Within transition-state theory on optB88-vdW//r2SCAN+rVV10 (no better than guessing on published processes), the initial uptake of HfCl4 after the inhibitor pyridine (100 Pa; a layer with a one-molecule gap in each cell wherever it stays) on clean C54 TiSi2(001) versus amorphous SiO2 with 4.1 OH groups per nm² (precursor at 10 Pa) (remark: r2SCAN+rVV10 missed its lab check on sticking probabilities; first steps on ideal surfaces, not a film's selectivity; one patch of a glass that a learned potential made; the limits are for a further step that takes 1 s or no time; the slab has a lower form; this approach missed its lab check on selectivity; uptake on TiSi2(001) is rough) is found to have a lower limit of log10 of the uptake rate on TiSi2(001) over that on SiO2 (150 °C) of -13.5, a lower limit of log10 of the uptake rate on TiSi2(001) over that on SiO2 (250 °C) of -14.3, a lower limit of log10 of the uptake rate on TiSi2(001) over that on SiO2 (350 °C) of -14.8, a upper limit of log10 of the uptake rate on TiSi2(001) over that on SiO2 (150 °C) of -0.9, a upper limit of log10 of the uptake rate on TiSi2(001) over that on SiO2 (250 °C) of -1.6 and a upper limit of log10 of the uptake rate on TiSi2(001) over that on SiO2 (350 °C) of -2.0. crystalline germanium (Fd-3m) with 3.4×10²⁰ cm⁻³ of tin impurities occupying 0.781% of the lattice sites (periodic array of neutral dopants, at the undoped r2SCAN lattice, no spin-orbit coupling, conduction band edge taken at L) was studied in TASK on r2SCAN geometries (remark: the same calculation in HSE06 missed its lab check; other states lie between the host-like edges; the band edge that is followed isn't the host's outermost in this method), where its calculated change in the band gap on doping (between the host-like band edges) equals -0.005 eV. an isolated slab of 10 cation layers cleaved from bulk rutile TiO2 (P42/mnm) along the (001) plane (2×2 cell, with 2 × (O replaced by 2 F) on each face per 84 Å² cell) was studied in r2SCAN+rVV10 (remark: not checked against measurements; these methods wrongly put other TiO2 phases below rutile), where its energy relative to the bulk rutile (P42/mnm) phase and free HF and H2O at 0 K equals 204.1 meV per cation. Within LAK on r2SCAN geometries, an O atom (bonded to 2 In, 1 Ga and 1 Zn at 2.03 to 2.24 Å) in InGaZnO4 with an amorphous structure (defect-free, quenched sample 6) (remark: such values missed their lab check; a learned potential made the glass) is found to have a quadrupole coupling C_Q of ¹⁷O of 4.08 MHz. the reaction CH3CH(C)NCHCNC(CH2)CH2* + O* → CH3CH(C)NCHCNC(CH)CH2* + OH* on Ni(111) was studied in rev-vdW-DF2 (remark: this method missed its lab check), where its activation barrier from the separately adsorbed reactants equals 1.68 eV. An O atom (neighbours In at 2.14 Å (which has 6 O), In at 2.15 Å (4 O), In at 2.22 Å (6 O); 2.65 Å from the defect) at interstitial H (charge -1; as H on metal; nearest metals Zn at 1.7 Å, In at 1.8 Å, Zn at 3.0 Å, In at 3.2 Å and In at 3.3 Å) in amorphous In-Zn-O with In:Zn = 2:1 was studied in r2SCAN (remark: such values missed their lab check; a learned potential made the glass; usually not the lowest form at this charge), where its quadrupole coupling C_Q of ¹⁷O equals 4.10 MHz and its field-gradient asymmetry η equals 0.07. Within r2SCAN+rVV10//rev-vdW-DF2, the reaction Rh(CH3)(CO)2* → Rh(CO)2* + CH3* on Rh(211) (remark: this method puts whole depositions too far uphill; the slab's lower magnetic state isn't used) is found to have a reaction energy (each species adsorbed separately) of -0.30 eV. An In-for-Al substitution in zinc-blende aluminum monophosphide (No. 216) (neutral) was studied in PBEsol, where its on-site force constant of In (in any direction) equals 9.8 eV/Å². An I substitutional in cubic diamond (carbon) (charge +1, no free-carrier scattering, 1e20 defects/cm³) was studied in PBEsol (partly with r2SCAN force constants) + T-matrix and Boltzmann transport (remark: the same calculation in r2SCAN missed its lab check on dopants that give free carriers; from a small supercell, whose images affect the defect strongly; the force constants are rough), where its mean phonon-defect scattering rate from the force-constant change alone (4 THz) equals 2.3 ns⁻¹, its mean phonon-defect scattering rate from the force-constant change alone (6 THz) equals 17 ns⁻¹, its mean phonon-defect scattering rate from the force-constant change alone (8 THz) equals 100 ns⁻¹, its mean phonon-defect scattering rate from the force-constant change alone (12 THz) equals 210 ns⁻¹, its mean phonon-defect scattering rate from the force-constant change alone (16 THz) equals 170 ns⁻¹ and its mean phonon-defect scattering rate from the force-constant change alone (24 THz) equals 140 ns⁻¹. Cu substituting for Al at the Al3Sc(111)/Ta-terminated WC-type TaN(0001) coincidence interface (most stable site, one solute atom per 0.87 nm², matched at 1:4 surface cells, rotated by 0°, TaN strained by -1.6% and -1.6%) was studied in r2SCAN (remark: an idealized interface, with no sites tried inside the TaN), where its shortest Cu-Al distance from the solute equals 2.77 Å, its shortest Cu-Sc distance from the solute equals 2.86 Å and its Voronoi volume of the Cu solute equals 16.7 Å³. gaseous OsCl4⁺ (doublet, cation of: osmium tetrachloride) was studied in ωB97X-D3(BJ), where its Hirshfeld charge on the Os atom equals 0.54 e, its Hirshfeld charge on each Cl atom equals 0.11 e, its Hirshfeld spin population on the Os atom equals 0.58 and its Hirshfeld spin population on each Cl atom equals 0.10. MoO2Cl2* dissociation to MoOCl2* + O* on NH/Mo(110) with 7.1 NH species/nm² (1.12 nm² cell) was studied in rev-vdW-DF2 (remark: this method missed its lab check on clean surfaces' barriers; the layer has a lower arrangement that the search missed; the layer rearranges into a higher form than its reference, and a lower one may exist; the search may have missed a lower arrangement of the layer), where its energy of the transition state relative to the gas-phase reactant equals -3.96 eV and its energy of the transition state less that on the clean surface, both relative to the gas equals 0.74 eV. A Zn atom (bonded to 5 O; to 4 O without the defect; 2.44 Å from the defect) at interstitial H (charge -1; as a hydroxyl; nearest metals Ga at 2.2 Å, Ga at 2.4 Å, Zn at 2.4 Å, Zn at 2.6 Å and Zn at 2.7 Å) in amorphous Ga-Zn-O with Ga:Zn = 1:1 was studied in r2SCAN (remark: such values missed their lab check; a learned potential made the glass; metals trap two of the electrons, and in HSE06 such forms are almost never as stable as charge +1; includes a lasting rearrangement of the glass), where its quadrupole coupling C_Q of ⁶⁷Zn equals 18.5 MHz and its field-gradient asymmetry η equals 0.88. An O atom (bonded to 2 In, 1 Ga and 1 Zn; 3.86 Å from the defect) at an O vacancy (charge 0; the missing O was bonded to 3 In; nearest metals In at 1.9 Å, In at 1.9 Å, In at 2.0 Å, Ga at 3.5 Å and In at 3.8 Å) in amorphous In-Ga-Zn oxide (In:Ga:Zn = 3:1:1) was studied in LAK on r2SCAN geometries (remark: such values missed their lab check; a learned potential made the glass), where its quadrupole coupling C_Q of ¹⁷O equals 2.80 MHz. Within optB88-vdW//rev-vdW-DF2, the (110) facet of RuAl, Al/Ru-terminated, with adsorbed NH (1.01 nm² cell) (remark: not checked against measurements; the surface itself rearranges) is found to have a mean formation energy per adsorbate (13.8 per nm², against NH3(g) and H2(g)) of 0.02 eV and a mean formation energy per adsorbate (15.8 per nm², against NH3(g) and H2(g)) of 0.26 eV. Within B3LYP-D4/C-PCM with 12 explicit outer waters, [FeF3(H2O)3]⁻ in aqueous solution (octahedral, quintet) is found to have a mean bond length from Fe to F of 2.066 Å, a mean bond length from Fe to water of 2.238 Å, a number of hydrogen bonds donated to the outer waters of 6 and a number of hydrogen bonds accepted from the outer waters of 8. The complex formed by a H interstitial and a Pd substitutional in diamond cubic elemental silicon (charge 0, C1 symmetry, local vibrational mode: the 2nd highest of 2, mainly a stretch of Si-H) was studied in r2SCAN (remark: less sure, as it changed much in a smaller cell), where its harmonic wavenumber equals 1020 cm-1, its harmonic wavenumber (D in place of the defect's H) equals 741 cm-1 and its harmonic wavenumber (³⁰Si in place of ²⁸Si at a Si 1.71 Å from the defect's H) equals 1018 cm-1. N on O's site next to O on N's site in Si2N2O (Cmc21) (charge 0, C1 symmetry, atom: the defect's N, with 2 Si as neighbours) was studied in r2SCAN, where its bond angle Si-N-Si equals 144 degrees. Within transition-state theory on ωB97M-V//r2SCAN+rVV10, the reaction O-H* + Hf(NMe2)4 → O-Hf(NMe2)3* + HNMe2 (Hf(NMe2)4 = tetrakis(dimethylamido)hafnium) at a full inhibitor layer of acetic acid (bound by AcOH + OH* → C2H3O2* + H2O; 3.4 per nm²) on amorphous SiO2 with 4.1 OH per nm² (1.45 nm² cell, gas at 10 Pa) (remark: not checked against measurements; from a constrained structure, not a true saddle; one patch of a glass that a learned potential made; the slab has a lower form; with estimated vibrations) is found to have a log10 of the rate constant of the reaction from the adsorbed state in s⁻¹ (250 °C) of 1.9. A C atom (in C8H8O2Ru; bonded to H, 2 C and Ru; C-C 1.41 to 1.45 Å, C-Ru 2.19 Å; one of 2 alike) of the adsorbed product of the step Ru(chd)(CO)3 → Ru(chd)(CO)2* + CO (chd = 1,3-cyclohexadiene) on hydroxylated α-Al2O3(0001) surface with 15.3 bridging OH groups per nm² (coverage 0.73 per nm²) was studied in PBEsol ΔSCF on r2SCAN+rVV10 geometries (remark: not checked against measurements; the product may have lower forms), where its core-level C 1s binding-energy shift (relative to C bonded to H, 2 C and Ru in gaseous Ru(chd)(CO)3, 1.43, 1.51 and 2.22 Å from its heavy neighbours) equals -0.92 eV. the gas-phase ion-pair formation e⁻ + Ru(C2H4)(CO)2 → Ru(CO)2⁻ + C2H4⁺ + e⁻ was studied in ωB97M-V//ωB97X-D3(BJ) (remark: not checked against measurements), where its thermochemical threshold energy at 0 K equals 10.55 eV. Within r2SCAN+rVV10, CH2F2 adsorbed on Ru(0001) precovered with 1 ML H in fcc hollows (coverage 0.99 per nm², intact) (remark: not checked against measurements) is found to have an adsorption energy (negative if bound) of -0.24 eV. an anti-aligned SnS2 bilayer with a lateral offset midway between those of AbC AcB and AbC BaC stacking (sites lettered from the bottom, anions in capitals, in an applied vertical field D/ε0, positive upward, atoms held fixed) was studied in LDA (remark: not checked against measurements), where its energy relative to AbC AcB stacking at -2 V/nm equals 21.76 meV per unit cell, its energy relative to AbC AcB stacking at -1 V/nm equals 21.95 meV per unit cell, its energy relative to AbC AcB stacking at -0.4 V/nm equals 22.05 meV per unit cell, its energy relative to AbC AcB stacking at 0 V/nm equals 22.12 meV per unit cell, its energy relative to AbC AcB stacking at 0.4 V/nm equals 22.19 meV per unit cell and its energy relative to AbC AcB stacking at 1 V/nm equals 22.28 meV per unit cell. Within r2SCAN+rVV10, a free-standing (001) film of 6 cation layers cut from polar orthorhombic (Pca21) ZrO2 (polar axis c, in-plane lattice relaxed, with areas as cut, bare, faces named by its polarization as cut) (remark: not checked against measurements; the film left that phase as it relaxed, and what it became depends on the search) is found to have a mean cation Bader charge in cation layer 1 (counted from the polarization's positive face) of 2.62 e, a mean cation Bader charge in cation layer 2 (counted from the polarization's positive face) of 2.65 e, a mean cation Bader charge in cation layer 3 (counted from the polarization's positive face) of 2.66 e, a mean cation Bader charge in cation layer 4 (counted from the polarization's positive face) of 2.66 e, a mean cation Bader charge in cation layer 5 (counted from the polarization's positive face) of 2.65 e and a mean cation Bader charge in cation layer 6 (counted from the polarization's positive face) of 2.62 e. The etch step (*N)2(*NH)SnF + H2O(g) → (*N)2SnF(OH)···*NH2 (H2O adding across the Sn-N back bond (to *NH); Sn in place of the reacting Si atom) on β-Si3N4(0001) with 6.0 × 10¹⁴ NH2/cm² and 6.0 × 10¹⁴ NH/cm² (1.50 nm² cell) was studied in HSE06-D3(BJ)//r2SCAN+rVV10 (remark: r2SCAN+rVV10 missed its lab check on barriers), where its activation barrier (from the adsorbed state) equals 0.60 eV, its transition-state energy (relative to the separated reactants) equals 0.19 eV, its reverse barrier equals 0.94 eV and its overall barrier (largest rise from any state to a later one) equals 0.60 eV. CH3CH(ads) → CH3C(ads) + H(ads) on the Co(0001) surface was studied in harmonic transition-state theory on r2SCAN+rVV10//rev-vdW-DF2 (remark: the same calculation in rev-vdW-DF2 missed its lab check on barriers), where its log10 of the forward rate constant in s⁻¹ (200 °C) equals 11.4, its log10 of the forward rate constant in s⁻¹ (300 °C) equals 11.7, its log10 of the forward rate constant in s⁻¹ (400 °C) equals 11.9 and its log10 of the backward rate constant in s⁻¹ (300 °C, per site at unit coverages) equals 6.6. Within LAK on r2SCAN geometries, an O atom (bonded to 2 Ga; 3.16 Å from the defect) at an O vacancy (charge 0; the missing O was bonded to 4 Ga; nearest metals Ga at 1.4 Å, Ga at 2.0 Å, Ga at 2.1 Å, Ga at 2.2 Å and Ga at 3.4 Å) in Ga2O3 with an amorphous structure (remark: such values missed their lab check; a learned potential made the glass) is found to have a quadrupole coupling C_Q of ¹⁷O of 4.55 MHz. Within HSE06, Zn on Ge's site in cristobalite-like GeSe2 (I-42d) (remark: a further charge may be stable) is found to have a highest stable charge of 0.00 e and a lowest stable charge of -2 e. Within harmonic transition-state theory on optB88-vdW//rev-vdW-DF2, the reaction SiCl2CH3* → SiClCH3* + Cl* on Si-terminated hexagonal MoSi2(10-11) (remark: the same calculation in rev-vdW-DF2 missed its lab check on barriers) is found to have a log10 of the forward rate constant in s⁻¹ (200 °C) of 9.8, a log10 of the forward rate constant in s⁻¹ (300 °C) of 10.2, a log10 of the forward rate constant in s⁻¹ (400 °C) of 10.5 and a log10 of the backward rate constant in s⁻¹ (300 °C, per site at unit coverages) of 4.8. Within HSE06//r2SCAN+rVV10, the clean p(2×2)-reconstructed Ge(100) surface with asymmetric (buckled) dimers after uptake of 1.6 N atoms/nm² (1.28 nm² cell) (remark: a rebuilt layer, which a real surface needn't reach; r2SCAN+rVV10 missed its lab check on level shifts) is found to have a shift of the vacuum level from the unmodified surface (against the potential deep in the slab) of -0.04 eV. Within r2SCAN, a Sc-for-Mg substitution in rock-salt magnesium monoxide is found to have a distance from the Sc atom to its nearest neighbour, O (charge +1) of 2.11 Å and a displacement of the Sc atom from the lattice site (charge +1) of 0.01 Å. an isolated neutral Sc–W atom pair (lowest electronic state found, the interaction energy over the bare nuclei's repulsion) was studied in scalar-relativistic r2SCAN (remark: not checked against measurements), where its screening function (0.3 Å apart) equals 0.118, its screening function (0.35 Å apart) equals 0.0916, its screening function (0.4 Å apart) equals 0.0717, its screening function (0.45 Å apart) equals 0.0563, its screening function (0.5 Å apart) equals 0.0448 and its screening function (0.6 Å apart) equals 0.0295.